Simulation summary

- amorphous B39H35N26 at 2.630 g/cm³: r²SCAN+rVV10 (remark: a learned potential made the glass) elastic modulus 397 GPa, average atomic coordination 4.20, avg. bond length 1.575 Å, formation energy -0.329 eV per atom, P 33 GPa
- Si78C14B8 glass (2.176 g/cm3): r²SCAN+rVV10 (remark: a learned potential made the glass) elastic modulus 119 GPa, avg. bond length 2.223 Å, formation energy 0.349 eV per atom, P -5.4 GPa
- Al2O3–La2O3 glass (80 mol% Al2O3, 20 mol% La2O3): r²SCAN with HSE06's shift (remark: a learned potential made the glass) RI at 633 nm 1.758
- HfO2–BaO glass (57 mol% HfO2, 43 mol% BaO): r²SCAN+rVV10 (remark: a learned potential made the glass) density ρ 7.235 g/cm^3, elastic modulus 74.1 GPa, mean coordination of the cations 6.25, avg. bond length 2.396 Å, formation energy -3.53 eV per atom
- In2O3–SnO2–SiO2 glass (25 mol% In2O3, 42.5 mol% SnO2, 32.5 mol% SiO2): r²SCAN (remark: a learned potential made the glass) low-frequency dielectric constant 12.7
- SiO2–Li2O glass (80.2 mol% SiO2, 19.8 mol% Li2O): r²SCAN with HSE06's shift (remark: a learned potential made the glass) theoretical Tauc gap energy E_T 6.81 eV, RI at 633 nm 1.517
- Ag24Si10Sb13Se53 glass (at.%): r²SCAN+rVV10 (remark: a learned potential made the glass) density ρ 5.584 g/cm^3, elastic modulus 26.5 GPa, average atomic coordination 3.71, avg. bond length 2.629 Å, formation energy -0.216 eV per atom
- ZrO2–ZnO–HfO2–Ta2O5 glass (48.4 mol% ZrO2, 31.6 mol% ZnO, 14.7 mol% HfO2, 5.3 mol% Ta2O5): r²SCAN+rVV10 (remark: a learned potential made the glass) density ρ 6.498 g/cm^3, elastic modulus 123 GPa, mean coordination of the cations 5.82, avg. bond length 2.079 Å, formation energy -3.13 eV per atom
- amorphous Al48Hf33Ti19 oxide: r²SCAN+rVV10 (remark: a learned potential made the glass) density ρ 5.697 g/cm^3, elastic modulus 148 GPa, mean coordination of the cations 5.39, avg. bond length 1.953 Å, formation energy -3.41 eV per atom
- amorphous Ge48Te52: r²SCAN+rVV10 (remark: a learned potential made the glass) density ρ 5.561 g/cm^3, elastic modulus 30.9 GPa, average atomic coordination 2.97, avg. bond length 2.712 Å, formation energy 0.0615 eV per atom
- La2O3–Ta2O5–TeO2 glass (56.1 mol% La2O3, 30.8 mol% Ta2O5, 13.1 mol% TeO2): r²SCAN with HSE06's shift (remark: a learned potential made the glass) theoretical Tauc gap energy E_T 4.68 eV, RI at 633 nm 2.062
- TiO2–La2O3–WO3 glass (52.2 mol% TiO2, 24.2 mol% La2O3, 23.6 mol% WO3): r²SCAN with HSE06's shift (remark: a learned potential made the glass) theoretical Tauc gap energy E_T 4.19 eV, RI at 633 nm 2.172